First-principles data

We ran r²SCAN on monoclinic ZrTiN₂ (space group C2/m) (C2/m configuration) and found that its density of states within about 0.4 eV of the Fermi level is 0.383 states/eV per atom.